When the Cu3Sn(0001) surface (P63/mmc) (t_film = 6.5 Å) is calculated with PBE+D3 (remark: doubtful: it includes the strain energy of another functional's geometry), the surface energy σ is 1.46 J/m2.
We ran DFT (r2SCAN) on the (110) surface of Hf2Pd (I4/mmm) (4.6 Å film) and found that its work function is 4.05 eV.
When a Vac_Sb^0 center in zinc-blende indium monoantimonide (antimony-rich, 32 atoms/cell) is calculated with DFT (PBE) (remark: doubtful: it includes the strain energy of another functional's geometry), the formation energy is 1.55 eV.
We ran DFT (PBEsol) on Ga5As3Sb2 (Cm) and found that its unit-cell parameter a is 7.184 Å, its unit cell dimension b is 4.153 Å and its cell parameter along the c axis is 17.11 Å.
We ran DFT (PBEsol) on InGa2AlP3N (Pm) and found that its mean atomic volume is 18.7 Å^3/atom.
When a Ba_Sr center in SrPt2 (Fd-3m) (1 of 8 replaced) is calculated with DFT (PBE), the substitution energy is 0.29 eV.
We ran DFT (PBEsol) on BaPbTiSnO6 (Pm) and found that its average electron effective mass is 0.47 m_e.
We ran hybrid DFT (HSE06) on the GaAl4P5(100) surface (I-4m2) (t_film = 3.9 Å) and found that its calculated band-gap energy is 3.02 eV.
When InGa3PBi2Sb (Cm) is calculated with DFT (PBE), the mean atomic volume is 30.6 Å^3/atom.
When a neutral As vacancy (next to 1 Al and 3 In) in InGa2Al2As5 (Cm) (30-atom cell, from the pure elements) is calculated with DFT (PBEsol), the formation energy is 1.94 eV.
When the VMnB2(010) surface (Amm2) (t_film = 9.0 Å) is calculated with DFT (PBEsol), the mean NN distance is 1.945 Å, the distance between the top and bottom atomic planes of the slab is 7.321 Å and the minimum interatomic distance is 1.693 Å.
When TaTeF2 (P4/mmm) is calculated with DFT (PBEsol), the unit-cell parameter a is 4.049 Å and the cell parameter along the c axis is 5.340 Å.
We ran DFT (r2SCAN) on a Vac_Ti^0 center in B27 titanium monosilicide (silicon-rich, 32 atoms/cell) and found that its formation energy is 1.86 eV.
When the TlYS2(11-20) surface (R-3m) (t_film = 7.9 Å) is calculated with HSE06@PBE, the calculated band-gap energy is 2.52 eV.
When the (100) surface of Zr2Zn (I4/mmm) (8.2 Å film) is calculated with DFT (r2SCAN), the density of states N(E) averaged over approximately EF ± 0.2 eV is 1.057 states/eV per atom.
We ran DFT (PBEsol) on the (001) surface plane of magnesium ditantalate (MgTa2O6) (P42/mnm) (t_film = 13.8 Å) and found that its electron affinity (EA) is 4.82 eV.
We ran PET-OMat-S+D3(BJ) (machine-learned potential) on a Vac_Se^0 center (site 4 of 7) in W2Mo2SSe7 (P3m1) (supercell size: 36 atoms, reference: pure elements) and found that its formation energy is 3.36 eV.
When S substituting for As (next to 2 Ga and 2 In) in In3GaAs3Bi (Amm2) (1 in 12) is calculated with DFT (r2SCAN), the unit-cell parameter a is 4.386 Å, the unit cell dimension b is 8.716 Å, the cell parameter along the c axis is 12.38 Å, the mean distance between the dopant and its 4 nearest neighbours is 2.695 Å and the ΔV_atom/V_atom is 0.643 %.
We ran DFT (LDA) on the TaNSe(010) surface (P21/c) (t_film = 5.7 Å) and found that its valence band maximum below the vacuum level is 6.21 eV.
We ran DFT (PBEsol) on a C_B center in Li3Zr2Ir3B (R3m) (1 of 4 replaced) and found that its substitution energy is 0.90 eV.
When Janus PtSSe (P3m1) is calculated with optB88-vdW (remark: doubtful: it relaxed to a cell whose proportions differ from the given one's by over 8%), the formation enthalpy is -0.44 eV per atom.
When the (110) surface of PdAsSe (P213) (4.3 Å film) is calculated with DFT (r2SCAN), the mean NN distance is 2.404 Å, the distance between the top and bottom atomic planes of the slab is 3.618 Å and the minimum interatomic distance is 2.342 Å.
We ran DFT (PBEsol) on a 2D sheet of 3R-niobium(IV) selenide (1-layer-thick film) and found that its density of states N(E) averaged over approximately EF ± 0.2 eV is 0.855 states/eV per atom.
When the La3Mg(111) surface (Pm-3m) (t_film = 11.6 Å) is calculated with DFT (PBEsol), the density of states N(E) averaged over approximately EF ± 0.2 eV is 1.440 states/eV per atom.